Simulation summary

| Crystal | System | Theory | Remark | Result |
|---|---|---|---|---|
| SiF-covered Ni/Si-terminated NiSi(010) (b < a < c setting) | 1.16 nm² cell | r2SCAN+rVV10//rev-vdW-DF2 | not checked against measurements; lies above a mixture of thinner and denser layers in rev-vdW-DF2 | integral formation energy per adsorbate at 3.5 nm⁻² coverage, vs. HF(g), SiH4(g) and H2(g) -2.23 eV |
| Ir adatoms on the Si-terminated (011) surface of IrSi (axes b < a < c) | 1.57 nm² cell | rev-vdW-DF2 | not checked against measurements; the surface itself rearranges; lies above a mixture of thinner and denser layers in rev-vdW-DF2 | E_f per adsorbate at 2.5 nm⁻² (average, referenced to bulk Ir) 1.08 eV; E_f per adsorbate at 5.1 nm⁻² (average, referenced to bulk Ir) 0.97 eV; E_f per adsorbate at 7.6 nm⁻² (average, referenced to bulk Ir) 0.87 eV |